Calculated properties

An O atom (bonded to 1 In and 3 Zn at 1.93 to 2.16 Å) in non-crystalline InGaZnO4 formed by cooling at 270 kelvin per picosecond (no defects, quench #1) was studied in HSE06 on r2SCAN geometries (remark: such values missed their lab check; a learned potential made the glass), where its nuclear quadrupole coupling constant C_Q of ¹⁷O equals -1.14 MHz.